Computed values

Compound; Space group; System; Theory; Remark; Result
monoclinic hafnium(IV) oxide; -; H_i-Sn_Hf; PBE0; -; "binding energy (positive if they attract) (Sn_Hf(0) + H_i(+1) → Sn_Hf–H_i(+1)) 0.06 eV; binding energy (positive if they attract) (Sn_Hf(0) + H_i(-1) → Sn_Hf–H_i(-1)) 0.11 eV; binding energy (positive if they attract) (Sn_Hf(-2) + H_i(-1) → Sn_Hf–H_i(-3)) -0.14 eV"
m-zirconium(IV) oxide; -; Vac_O-La_Zr; hybrid DFT (HSE06); -; "binding energy (positive if they attract) (Fermi level at mid-gap) 1.05 eV; binding energy (positive if they attract) (Fermi level at the conduction band's bottom) 0.13 eV; binding energy (positive if they attract) (between neutral defects) 4.06 eV"
α-gallium mononitride; -; C_Ga-As_N; DFT (r2SCAN); As_N–C_Ga can rearrange into a lower defect; binding energy (positive if they attract) (As_N(+1) + C_Ga(+2) → As_N–C_Ga(+3)) 1.45 eV
hafnium zirconate; Pc; W_Hf-Sc_Hf, ordered alloy; hybrid DFT (HSE06); "some electrons of Sc_Hf–W_Hf(-5) may be the host's own; some electrons of W_Hf(-6) may be the host's own; W_Hf(-6) may not be converged; the host may rearrange around W_Hf(-6)"; binding energy (positive if they attract) (Fermi level at the conduction band's bottom) -0.51 eV